Simulation summary

With PBEsol, we obtain for ordered In$_{0.8}$Ga$_{0.2}$P$_{0.4}$Sb$_{0.6}$ in #160 ((0001) biaxial strain, ε = -2%) a strain energy of 8.174 meV/atom and an average in-plane normal stress (+ tensile, − compressive) of -2.278 GPa.
With HSE06, we obtain for Ag$_{7}$Al in #225 a calculated band-gap energy of 0.00 eV.
With r²SCAN, we obtain for ordered Mg$_{0.2}$Cd$_{0.2}$Zn$_{0.6}$Se in #160 (remark: without LO-TO splitting) a top zone-centre optical mode of 322 cm⁻¹.
With PBEsol, we obtain for ScTiAu$_{4}$Al$_{2}$ in #123 a minimum optical phonon frequency ω$_{min}$ at the Γ point (imaginary modes negative) of 19.67 cm⁻¹.
Calculations on Cu2Sb-type MnGeAl in #129 with r²SCAN (remark: without LO-TO splitting) yield a top zone-centre optical mode of 357 cm⁻¹.
With PBEsol, we obtain for Mg2CdSe3 in Cc a formation energy from the elements of -1.00 eV atom⁻¹.
With HSE06, we obtain for zircon-type BTaO$_{4}$ a calculated E$_{g}$^dir of 5.295 eV.
Calculations on Hf2RuCu in Fm-3m (+1.6% uniaxial strain along [110], other dimensions held) with PET-OMAD-S (machine-learned potential) (remark: without LO-TO splitting) yield a top zone-centre optical mode of 155 cm⁻¹.
Calculations on ordered Mg$_{0.25}$Cd$_{0.75}$S$_{0.75}$Se$_{0.25}$ in #156 (at 2 gigapascals) with PET-MAD-S 1.6 (machine-learned potential) yield a mean atomic volume of 24.7 A^3/atom.
With r²SCAN, we obtain for TiAuZnAl in F-43m a formation energy from the elements of -0.29 eV atom⁻¹.
With r²SCAN, we obtain for Fe$_{2}$GaC in #12 (remark: not the ground state) an average DOS within approximately ±0.2 eV of the Fermi level of 0.500 states/eV per atom, an avg. Fermi velocity v$_{F}$ of 2.806 10⁵ m/s, a near-E$_{F}$ spin polarization of -59.44 % and a largest atomic spin magnetic moment of 1.455 μB.
With r²SCAN+D4, we obtain for aluminum antimonide in #205 a calculated band-gap energy of 0.35 eV. When AlSb (zincblende, F-43m) is measured, the band gap is 1.58 eV (300 K).
Calculations on ordered In$_{0.5}$Ga$_{0.5}$S$_{0.75}$Se$_{0.25}$ in #8 with EV93 yield a m$_{e}$* of 0.23 mₑ.
With r²SCAN, we obtain for HgTl2PbBr4 in C2/m (-1.5% biaxial strain in the (010) plane) an a of 13.66 angstrom, a unit-cell edge length b of 4.603 angstrom, a unit cell dimension c of 9.318 angstrom, a crystallographic density D$_{x}$ of 6.925 g cm⁻³, a ⟨d$_{NN}$⟩ of 3.124 angstrom and a min. Tl–1NN distance of 3.206 angstrom.
Calculations on TiNiCuSi$_{2}$ in #119 with HSE06 yield a minimum optical phonon frequency ω$_{min}$ at the Γ point (imaginary modes negative) of 155.2 cm⁻¹.
Calculations on IrRuCu$_{2}$Al$_{4}$ in #156 with HSE06 yield a formation energy from the elements of -0.47 eV atom⁻¹.